DFT results

With r2SCAN ΔSCF on r2SCAN+rVV10 geometries, we obtain for a P atom (in ClP; bonded to Cl, and to 2 O of the surface) of reacted PCl3 (split into ClP (on O) and 2 × Cl (on Zr)) on ZrO2(-111) (monoclinic, hydroxylated, bridging OH at 4.5 nm⁻²) (areal coverage of 0.75 per square nanometer) (remark: its lab check passed, but had no case like this; other products may be lower) a P 2p3/2 binding energy (referenced to the vacuum level of the adsorbate-free surface, calibrated to one measured line) of 137.46 eV.

Calculations on a surface P atom (bonded to 3 In, and to O of the adsorbate; 0.1 Å below the adsorbate-free surface's top heavy atom) beside adsorbed atomic O on clean InP(110) slab (areal coverage of 0.68 per square nanometer) with r2SCAN ΔSCF on r2SCAN+rVV10 geometries (remark: its lab check passed, but had no case like this) yield a P 2p3/2 binding energy (referenced to the vacuum level of the adsorbate-free surface, calibrated to one measured line) of 134.60 eV, a ΔBE(P 2p3/2) vs. the substrate peak of 1.28 eV, an initial-state contribution to the P 2p3/2 core-level shift relative to the substrate peak of 0.86 eV and a core-hole screening contribution to the P 2p3/2 BE shift relative to the substrate signal of 0.42 eV.